Computed values

At the RPBE level, a Ge dangling bond (backed by two O and one Ge) near the interface of GeO2 on Ge(001) (model 2) (1.1 Å into the amorphous GeO2 from interface 1, total charge 0, reaction: Ge• + H2O → Ge-OH + H) (remark: one path at one site in one model; the released atom ends up bonded, not free; an end point may not be fully relaxed; the path dips below its start; not checked against measurements) shows an E<sub>IS</sub> relative to neutral DB + H<sub>2</sub>O(g) of 0.57 eV.
According to LAK on r2SCAN geometries, an In atom (neighbours O at 2.03, 2.18, 2.19, 2.20, 2.23 and 2.28 Å; nearest metal Ga at 3.11 Å; 4.41 Å from the defect) at an O vacancy holding one H (charge 0; as H on metal; the missing O was bonded to 2 In and 1 Ga; nearest metals In at 2.0 Å, Zn at 2.2 Å, Zn at 2.6 Å, Zn at 2.7 Å and Ga at 2.9 Å) in amorphous InGaZnO4 (cooled at 270 K/ps) (remark: not checked against measurements; a learned potential made the glass; it may ionize in a larger cell; the isotropic part lacks core polarization) has a ¹¹⁵In isotropic hyperfine coupling constant of 97.0 MHz, a smallest-magnitude eigenvalue of the In-115 hyperfine matrix of 94.0 MHz, a ¹¹⁵In HFCC (intermediate-magnitude principal component) of 94.0 MHz and an A<sub>max</sub>(¹¹⁵In) (hyperfine principal value of largest magnitude) of 103 MHz.